[DFT-r2SCAN] KAg3Au2 (P6/mmm): magnetic moment per atom = 0.0 μB/atom
[DFT-r2SCAN] tetragonal Ca7CdO8 (P4/mmm): magnetic moment per atom = 0.0 μB/atom
[DFT-r2SCAN] rhombohedral LaO4Pa (R-3m): magnetic moment per atom = 0.0 μB/atom
[DFT-r2SCAN] CdPt3O6 (Cmmm): magnetic moment per atom = 0.0 μB/atom
[DFT-r2SCAN] orthorhombic O32Sn3TcZr12 (Fmm2) (remark: the magnetic order is undecided): magnetic moment per atom = 0.1 μB/atom
[optB86b-vdW] tetragonal BiHgLa (P4/nmm): magnetic moment per atom = 0.0 μB/atom
[DFT-r2SCAN] orthorhombic NiO4Sr2 (Pnma): magnetic moment per atom = 0.0 μB/atom
[r²SCAN+rVV10] monoclinic O4Sn3 (P21/c): magnetic moment per atom = 0.0 μB/atom
[DFT-r2SCAN] orthorhombic BeCd3O4 (Pnma): magnetic moment per atom = 0.0 μB/atom
[r²SCAN+rVV10] tetragonal Lu2Pd (I4/mmm): magnetic moment per atom = 0.0 μB/atom
[DFT-r2SCAN] orthorhombic Cs4Se4Sn (Pnma): magnetic moment per atom = 0.0 μB/atom
[DFT-r2SCAN] tetragonal La4NaPd15 (P4/mmm) (remark: the magnetic order is undecided): magnetic moment per atom = 0.0 μB/atom